Calculated properties

1. LiCu2S2 (P-4m2): PBEsol bulk resistivity at room temperature 38.7 μΩ·cm